amorphous SiO2 surface with OH at an areal density of 4.1 nm⁻², O atom (in a molecule with no bond to the surface; bonded to C; one of 6 alike) of intact adsorbed dicobalt hexacarbonyl tert-butylacetylene, areal coverage of 0.69 per square nanometer by HSE06 ΔSCF on r²SCAN+rVV10 geometries (remark: its lab check passed, but had no case like this; one small patch, and a learned potential made the glass; the surface is metastable, as it has a lower form) → core-level O 1s binding energy (from the vacuum level of the adsorbate-free surface, calibrated to one measured line) 538.92 eV, core-level O 1s binding-energy shift (relative to the substrate's own line) 0.75 eV
single gas-phase pair of neutral Ti and Sr atoms, state: lowest found, ratio: interaction energy / unscreened nuclear repulsion energy by scalar-relativistic r²SCAN (remark: not checked against measurements; r2SCAN's free Ti atom has a configuration that isn't the lowest in CCSD(T)) → screening function (1.5 Å apart) 0.00205, screening function (1.6 Å apart) 0.00145, screening function (1.8 Å apart) 0.000715, screening function (2 Å apart) 0.000317, screening function (2.2 Å apart) 0.000111, screening function (2.4 Å apart) -5.2e-06
reaction 6/13 Al3Ta(s) + Al(CH3)2Cl(g) → 0.5128 Al4C3(s) + 1/3 AlCl3(s) + 6/13 TaC(s) + 3 H2(g) by optB88-vdW//rev-vdW-DF2 (remark: this method missed its lab check, putting depositions too far uphill) → electronic reaction energy -0.47 eV, reaction free energy with each gas at 1 bar (200 °C) -1.57 eV, reaction free energy with each gas at 1 bar (300 °C) -1.69 eV, reaction free energy with each gas at 1 bar (400 °C) -1.81 eV
diamond-cubic Ge, C_i by r²SCAN with HSE06 band edges (remark: an unsure finite-size correction; a lower state may be missing; a charge may not be stable; unreliable, as a larger cell changes the relaxation energy greatly; this method missed its lab check on levels) → mean phonon energy (electron capture at charge +1) 27 meV
thermal ALD of RhSi on Si-terminated MnP-type RhSi(011) (axes b < a < c) from RhCp(CO)2, then SiH4, then H2, doses: 10 Pa for 2 s then 100 Pa for 10 s then 100 Pa for 10 s, with 5 s purges by a mean-field microkinetic model on r²SCAN+rVV10//rev-vdW-DF2 (worse than guessing on published processes) (remark: this model missed its lab check; the model has no sink for the precursor's carbon, so any that stays limits growth; self-limited growth) → net Rh growth per cycle (400 °C) 4.5 atoms/nm², net Si growth per cycle (400 °C) 6.0 atoms/nm²
cubic Al3Sc [Pm-3m], unsupported (111) film with a thickness of 2.36 nm, made, 10 ML thick by RPBE on rescaled r²SCAN geometries → density of states at the Fermi level 0.387 states/(eV atom)
gaseous n-C4H10⁺, doublet, cation of: butane by ωB97X-D3(BJ) → zero-point energy 3.456 eV
amorphous In-Ga-Zn-O (In:Ga:Zn = 3:1:1), O atom (bonded to 2 In, 1 Ga and 1 Zn; 3.86 Å from the defect) at an O vacancy (charge 0; the missing O was bonded to 3 In; nearest metals In at 1.9 Å, In at 1.9 Å, In at 2.0 Å, Ga at 3.5 Å and In at 3.8 Å) by LAK on r²SCAN geometries (remark: such values missed their lab check; a learned potential made the glass) → quadrupole coupling C_Q of ¹⁷O 2.80 MHz
amorphous Al2O3 with 7.2 OH per nm², reaction O-H* + HfCp(OMe)3 → O-Hf(OMe)3* + CpH (HfCp(OMe)3 = (cyclopentadienyl)trimethoxohafnium), 1.11 nm² cell by HSE06-D3(BJ)//r²SCAN+rVV10 (remark: r2SCAN+rVV10 missed its lab check on barriers; a higher saddle may lie on the way; a lower path may exist; crowded by its periodic images; one patch of a glass that a learned potential made; other bonds change too; the slab has a lower form) → activation barrier (from the adsorbed state) 1.02 eV, transition-state energy (relative to the separated reactants) -0.94 eV
amorphous In-Ga-Zn-O (In:Ga:Zn = 1:3:2), melt-quench model no. 4, without defects by HSE06 ΔSCF on r²SCAN geometries (remark: such values missed their lab check; a learned potential made the glass) → change in the mean binding-energy difference O 1s less In 3d (relative to crystalline In2O3) 0.41 eV, change in the mean binding-energy difference O 1s less Ga 2p (relative to crystalline β-Ga2O3) -0.07 eV, change in the mean binding-energy difference O 1s less Zn 2p (relative to crystalline ZnO) -0.09 eV
(H2)_i in amorphous In–Ga–Zn–O (In:Ga:Zn = 2:1:2), mean over sites beside voids by HISS + transition-state theory with r²SCAN prefactors (remark: a learned potential made the glass; not checked against measurements) → log10 of the lowest-barrier hop's rate per second (charge 0, from H2 to one H on metal and a hydroxyl, at 100 °C) 6.0, log10 of the lowest-barrier hop's rate per second (charge 0, from H2 to one H on metal and a hydroxyl, at 250 °C) 7.7, log10 of the lowest-barrier hop's rate per second (charge 0, from H2 to one H on metal and a hydroxyl, at 400 °C) 8.7
amorphous InGaZnO4 of low density (5.53 g/cm³), O atom (of those within 4 Å) whose 1s level changes most at an O vacancy (charge +2) by HSE06 ΔSCF on r²SCAN geometries (remark: not checked against measurements; a learned potential made the glass; without the cell's charged background, about 0.2 eV higher per unit of positive charge; some sites include a lasting rearrangement of the glass) → core-level O 1s binding-energy shift (relative to its element's mean in the defect-free film, mean over the 4 sites where it's bonded to 1 In, 1 Ga and 2 Zn) 0.45 eV
H-terminated 4H-SiC(0001) with bilayer steps, reaction H* + H* → H2(g) (recombinative desorption) at two neighbouring atoms of a step's edge (C-H and C-H), in-plane supercell area 2.62 nm² by r²SCAN+rVV10 (remark: not checked against measurements) → reaction energy (to the separated products) 4.16 eV
bare W(110), reaction IiPr → C9H15N2* + H* (by C-H scission; IiPr = 1,3-diisopropylimidazol-2-ylidene), 1.13 nm² cell, gas at 10 Pa by transition-state theory on optB88-vdW//r²SCAN+rVV10 (remark: r2SCAN+rVV10 missed its lab check on sticking probabilities; assumes that the H is carried off) → log10 of the net rate per site in s⁻¹, ignoring competing reactions (150 °C) 4.3, log10 of the net rate per site in s⁻¹, ignoring competing reactions (250 °C) 4.3, log10 of the net rate per site in s⁻¹, ignoring competing reactions (350 °C) 4.2, log10 of the net rate per site in s⁻¹, ignoring competing reactions (450 °C) 4.2
the gas-phase ion-pair formation e⁻ + AsClBr → AsCl⁺ + Br⁻ + e⁻ by PBE0-D3(BJ)//ωB97X-D3(BJ) (remark: not checked against measurements) → thermochemical threshold energy at 0 K 8.43 eV
a-In2O3:H_i, independent structural model 4 with 180 atoms by r2SCAN (remark: a learned potential made the glass; the activation energy is too high, to judge by measurements) → long-range migration barrier from the deepest site (charge +1) 1.37 eV
5-layer stack of MoS2 in AbA CaC BcB CaC AbA stacking, atomic planes listed from the bottom, A/B/C for anions and a/b/c for cations by HSE06 on r²SCAN+rVV10 geometries (remark: not checked against measurements) → conduction band minimum relative to the vacuum above (at K) -4.320 eV, share of the conduction band minimum on layer 1 from the bottom 0.00 %, share of the conduction band minimum on layer 2 from the bottom 0.00 %, share of the conduction band minimum on layer 3 from the bottom 100 %, share of the conduction band minimum on layer 4 from the bottom 0.00 %, share of the conduction band minimum on layer 5 from the bottom 0.00 %
freestanding (011)-oriented Hf0.5Zr0.5O2 thin film 8 cation layers thick, cut from the ferroelectric orthorhombic Pca2_1 phase, polar axis c, Hf and Zr in alternate planes, with 1 × (3 O replaced by 2 N) on each face per 37 Å² cell by r²SCAN+rVV10 (remark: not checked against measurements; the k-mesh can miss a band edge) → ionisation energy (polarization's positive face) 4.96 eV, ionisation energy (polarization's negative face) 5.54 eV, electron affinity (polarization's positive face) 2.36 eV, electron affinity (polarization's negative face) 2.94 eV, calculated band gap (counting any surface states) 2.60 eV
reaction CH3CH(CH2)NCHCNC(CH2)CH3(a) → CH3CH(CH2)NCHCNC(CH2)CH2(a) + H(a) on δ-Ni2Si(100), Ni termination, b < a < c axis convention by harmonic transition-state theory on r²SCAN+rVV10//rev-vdW-DF2 (remark: the same calculation in rev-vdW-DF2 missed its lab check on barriers) → log10 of the forward rate constant in s⁻¹ (200 °C) 4.1, log10 of the forward rate constant in s⁻¹ (300 °C) 5.5, log10 of the forward rate constant in s⁻¹ (400 °C) 6.6, log10 of the backward rate constant in s⁻¹ (300 °C, per site at unit coverages) 7.4
hydroxylated monoclinic ZrO2(-111), with 4.5 bridging OH per nm², carrying the product of O-H* + Ru(tmm)(CO)3 → O-Ru(CO)3(tmm·H)*, reaction Ru(CO)3(tmm·H)* + H2 → RuH(CO)3* + tmm·H2, lateral cell area 1.33 nm², under 10 Pa of gas by transition-state theory on ωB97M-V//r²SCAN+rVV10 (remark: not checked against measurements; with estimated vibrations) → log10 of the net rate per site in s⁻¹, ignoring competing reactions (150 °C) -13.4, log10 of the net rate per site in s⁻¹, ignoring competing reactions (250 °C) -10.4, log10 of the net rate per site in s⁻¹, ignoring competing reactions (350 °C) -8.3, log10 of the net rate per site in s⁻¹, ignoring competing reactions (450 °C) -6.8
amorphous In-Ga-Zn-O (In:Ga:Zn = 4:1:1), In atom (bonded to 5 O; 2.48 Å from the defect) at an O vacancy (charge +2; the missing O was bonded to 3 In and 1 Zn; nearest metals In at 2.4 Å, In at 2.4 Å, In at 2.5 Å, Zn at 2.5 Å and Zn at 3.2 Å) by r2SCAN (remark: such values missed their lab check, which had only other elements; a learned potential made the glass) → quadrupole coupling C_Q of ¹¹⁵In 452 MHz, field-gradient asymmetry η 0.38
NH2/NH3-terminated AlN(0001), with NH2 on 3/4 and NH3 on 1/4 of the topmost Al atoms, reaction N-H* + Hf(MeCp)2Me2 → N-Hf(MeCp)2Me* + CH4 (with that N pulled off the surface in the product's settled form, so that the unit has no bond to the surface; Hf(MeCp)2Me2 = dimethylbis(methylcyclopentadienyl)hafnium), lateral cell area 1.00 nm², under 10 Pa of gas by transition-state theory on ωB97M-V//r²SCAN+rVV10 (remark: r2SCAN+rVV10 missed its lab check on sticking probabilities; the polar slab has an unscreened field; the saddle covers only part of the step) → Arrhenius activation energy of the reaction from the adsorbed state (250 °C) 2.25 eV, log10 of the rate constant of the reaction from the adsorbed state in s⁻¹ (250 °C) -10.2, log10 of the reaction probability per collision (250 °C) -20.6
a single W adatom on Ru(0001) with In in a quarter of its top layer by PBEsol (remark: the added element's arrangement is assumed) → energy change on exchange with a surface atom -1.751 eV
the gas-phase dissociation MgClI⁻ → MgCl⁻ + I by ωB97M-V//ωB97X-D3(BJ) (remark: not checked against measurements) → dissociation energy at 0 K 2.85 eV
a-Si:H supercell of composition H12Si108 (hydrogen atomic fraction 10%), reaction Si-Si + H2 → Si-H + H-Si of one molecule with one Si-Si bond, one 2.37 Å Si–Si′ bond selected for low TS energy, attacked Si with 4 Si nearest neighbors, leaving Si′ with 4, ∠Si–Si′–Si = 84°, 121°, 131° from this bond by r²SCAN+rVV10 (remark: barely checked against measurements; a learned potential made the glass; other bonds change too; some cells of the glass have a lower form; probably about 0.2 eV too low, to judge by coupled cluster on molecules; the highest of 2 saddles; a higher saddle may lie on the way) → transition-state energy (relative to the free gas and the empty glass) 1.06 eV
the reaction CH3C(CH2)(CH3)N* → CH3C(CH3)N* + CH2* on Al-terminated Al3Ta(110) by optB88-vdW//rev-vdW-DF2 (remark: the same calculation in rev-vdW-DF2 missed its lab check) → activation barrier from the adsorbed reactant 0.94 eV
SiF* on Ru/Si-terminated RuSi(110) (CsCl-type), slab cell with a surface area of 0.97 nm² by optB88-vdW//rev-vdW-DF2 (remark: not checked against measurements; the surface itself rearranges) → mean formation energy per adsorbate (9.3 per nm², against HF(g), SiH4(g) and H2(g)) -1.55 eV, mean formation energy per adsorbate (10.3 per nm², against HF(g), SiH4(g) and H2(g)) -1.51 eV, mean formation energy per adsorbate (12.3 per nm², against HF(g), SiH4(g) and H2(g)) -1.31 eV
Si(100)-(2×1), with one OH and one H on each dimer, and every OH on the same side of the row, C atom (in a molecule with no bond to the surface; bonded to 2 C and N) of intact adsorbed aniline, coverage 0.85 per nm² by PBEsol ΔSCF on r²SCAN+rVV10 geometries (remark: not checked against measurements) → core-level C 1s binding-energy shift (relative to C bonded to N and 2 C in gaseous aniline) -0.90 eV
substitutional P on the Se site in a freestanding puckered GeSe monolayer by r²SCAN+rVV10 (remark: a lower bound, as the guest's own compounds aren't counted; not checked against measurements) → formation energy when neutral (Ge-rich, with P from black P) 1.28 eV, formation energy when neutral (Se-rich, with P from black P) 1.45 eV
gaseous MoCl4, name: molybdenum tetrachloride by ωB97X-D3(BJ) → Hirshfeld charge on the Mo atom 0.61 e, Hirshfeld charge on each Cl atom -0.15 e, Hirshfeld spin population on the Mo atom 1.53, Hirshfeld spin population on each Cl atom 0.12
reactant complex of the gas-phase oxidative addition Pt(CH3)2(cod) + HCl → PtH(CH3)2(cod)Cl, singlet; cod: 1,5-cyclooctadiene by ωB97M-V//ωB97X-D3(BJ) (remark: not checked against measurements) → enthalpy at 298 K relative to the separated reactants -27.2 kJ/mol
the gas-phase reaction GaMe2Et → GaMe2 + Et by PBE0-D3(BJ) → Ga-C distance to the leaving ligand in the reactant 1.971 Å, total Wiberg-Mayer bond order to the leaving ligand 0.86, relaxed force constant of the bond that breaks 220 N/m, Bader charge on the leaving ligand in the reactant -0.42 e, electronic dissociation energy to unrelaxed fragments 334 kJ/mol